Task: estimate the PET-MAD-S 1.6 (machine-learned potential) result for GaIn<sub>3</sub>Te<sub>2</sub>Se<sub>2</sub> (C2).
Answer: ΔH<sub>f</sub> -0.48 eV/atom

Q: What does LDA give for a sheet of Bi<sub>3</sub>SbTe<sub>6</sub> (Pm) (1 layer thick)?
A: The m<sub>h</sub>* (harmonic average over directions) is 0.440 m_e.

Q: What does PBEsol give for substitutional Bi in Se (P3<sub>1</sub>21) (doped at 1 in 27, biaxially strained by -2.25% in the (0001) plane)?
A: The unit-cell parameter a is 3.974 angstrom, the lattice constant c is 5.204 angstrom, the mean distance between the dopant and its 2 nearest neighbours is 2.745 angstrom and the change in average atomic volume is 0.621 %.

Task: estimate the r²SCAN+D3(BJ) result for MoWS<sub>4</sub> (Pmmn).
Answer: m<sub>h</sub>* (harmonic average over directions) 0.694 m_e